Compound	Space group	Case	Theory	Remark	Optical constant n at 589 nm	589 nm birefringence
orthorhombic As2CsPdTl	Cmcm	gap: HSE06, wavelength: 589, thickness: 500	an independent-particle absorption spectrum (r²SCAN+rVV10, shifted to HSE06's gap)	on HSE06's gap	3.18	1.219
Ca2ZnH6	Fm-3m	gap: own, wavelength: 589, thickness: 500	r²SCAN with independent particles and LDA's gap, at 589 nm	-	3.11	0.000
orthorhombic KNbS3	Cmc21	gap: HSE06, wavelength: 589, thickness: 500	r²SCAN with independent particles and HSE06's gap, at 589 nm	-	3.08	0.936
orthorhombic CdP2Rb2Zn	Pmm2	gap: HSE06, wavelength: 589, thickness: 500	r²SCAN with independent particles and HSE06's gap, at 589 nm	-	2.99	1.075